Computed values

Q: What does DFT (r2SCAN) give for an O atom (bonded to 3 Ga; to 4 Ga without the defect; 2.26 Å from the defect) at an O vacancy holding two H (charge 0; as two H on metals; the missing O was bonded to 2 Ga and 2 Zn; nearest metals Zn at 1.8 Å, Ga at 2.0 Å, Ga at 2.1 Å, Zn at 2.3 Å and Ga at 3.3 Å) in gallium zinc oxide (amorphous, 5 Ga per 1 Zn) (remark: such values missed their lab check; a learned potential made the glass)?
A: The ¹⁷O quadrupolar coupling constant C_Q is 5.30 MHz and the electric-field-gradient (EFG) asymmetry η is 0.34.

Q: What does HSE06 on r2SCAN geometries give for an O atom (bonded to 2 In and 2 Ga at 1.89 to 2.45 Å) in indium gallium oxide (amorphous, 3 In per 1 Ga) (pristine, quenched model 1) (remark: such values missed their lab check; a learned potential made the glass)?
A: The ¹⁷O quadrupolar coupling constant C_Q is 3.19 MHz.

Task: estimate the DFT (r2SCAN) result for an O atom (neighbours Ga at 1.83 Å (which has 4 O), Ga at 1.84 Å (4 O), In at 2.25 Å (6 O); 2.84 Å from the defect) at interstitial H (charge -1; as H on metal; nearest metals In at 1.7 Å, Zn at 2.5 Å, Ga at 2.7 Å, Ga at 2.7 Å and Ga at 3.6 Å) in InGaZnO4 (amorphous, quench rate = 3 K/ps) (remark: such values missed their lab check; a learned potential made the glass; usually not the lowest form at this charge; includes a lasting rearrangement of the glass).
Answer: ¹⁷O quadrupolar coupling constant C_Q 5.05 MHz and electric-field-gradient (EFG) asymmetry η 0.48

Q: What does HSE06 on r2SCAN geometries give for an O atom (bonded to 3 In and 1 Zn; 3.64 Å from the defect) at an O vacancy holding one H (charge +1; as H on metal; the missing O was bonded to 3 In and 1 Zn; nearest metals In at 2.0 Å, In at 2.3 Å, In at 2.5 Å, Zn at 2.6 Å and Zn at 2.6 Å) in amorphous In-Zn oxide (In:Zn = 1:1) (remark: such values missed their lab check; a learned potential made the glass)?
A: The ¹⁷O quadrupolar coupling constant C_Q is 2.11 MHz.

Task: estimate the LAK on r2SCAN geometries result for an O atom (bonded to 1 In and 3 Zn; 3.79 Å from the defect) at an O vacancy (charge +2; the missing O was bonded to 2 In and 2 Zn; nearest metals In at 1.6 Å, Zn at 2.8 Å, In at 2.8 Å, Zn at 3.2 Å and Zn at 3.2 Å) in indium zinc oxide (amorphous, 1 In per 3 Zn) (remark: such values missed their lab check; a learned potential made the glass; includes a lasting rearrangement of the glass).
Answer: ¹⁷O quadrupolar coupling constant C_Q -1.56 MHz

Task: estimate the DFT (r2SCAN) result for an O atom (bonded to 3 In; 3.25 Å from the defect) at an O vacancy holding one H (charge -1; as H on metal; the missing O was bonded to 3 In; nearest metals In at 1.9 Å, In at 2.0 Å, In at 2.4 Å, In at 2.7 Å and Zn at 4.0 Å) in amorphous In-Zn oxide (In:Zn = 5:1) (remark: such values missed their lab check; a learned potential made the glass; the structure isn't a minimum in HSE06; it may ionize in a larger cell; metals trap two of the electrons, and in HSE06 such forms are almost never as stable as charge +1).
Answer: ¹⁷O quadrupolar coupling constant C_Q 5.04 MHz and electric-field-gradient (EFG) asymmetry η 0.55

Q: What does DFT (r2SCAN) give for an O atom (bonded to 3 In; to 4 In without the defect; 2.98 Å from the defect) at an O vacancy (charge +2; the missing O was bonded to 3 In and 1 Zn; nearest metals Zn at 2.1 Å, In at 2.2 Å, In at 2.8 Å, In at 2.9 Å and Ga at 3.1 Å) in amorphous In-Ga-Zn-O (In:Ga:Zn = 2:1:1) (remark: such values missed their lab check; a learned potential made the glass; includes a lasting rearrangement of the glass)?
A: The ¹⁷O quadrupolar coupling constant C_Q is 5.67 MHz and the electric-field-gradient (EFG) asymmetry η is 0.18.

Task: estimate the HSE06 on r2SCAN geometries result for an O atom (bonded to 2 In and 2 Ga; 3.81 Å from the defect) at an O vacancy holding one H (charge +1; as H on metal; the missing O was bonded to 1 In and 2 Ga; nearest metals Ga at 1.7 Å, Ga at 1.9 Å, In at 2.2 Å, Ga at 3.4 Å and In at 3.4 Å) in amorphous In-Ga-Zn-O (In:Ga:Zn = 1:4:1) (remark: such values missed their lab check; a learned potential made the glass).
Answer: ¹⁷O quadrupolar coupling constant C_Q 2.15 MHz